Calculated properties

* bare a-InGaZnO4, O atom (bonded to C and Si, and to Ga of the surface) of intact adsorbed Si(OEt)4, adsorbed at an areal density of 0.86/nm²: PBEsol ΔSCF on r²SCAN+rVV10 geometries (remark: not checked against measurements; one small patch, and a learned potential made the glass; at best metastable, as a reacted form is lower) O 1s core-level shift relative to O bonded to C and Si in gas-phase TEOS -0.03 eV